When CH<sub>3</sub>C(O)<sub>2</sub>CHC(CH<sub>3</sub>)O adsorbed on the Co (0001) facet is calculated with rev-vdW-DF2, the shortest bond from adsorbate C to surface Co is 2.03 Å, the shortest bond from adsorbate O to surface Co is 1.94 Å, the longest C-C bond length within the adsorbate is 1.56 Å and the longest C-O bond length within the adsorbate is 1.48 Å.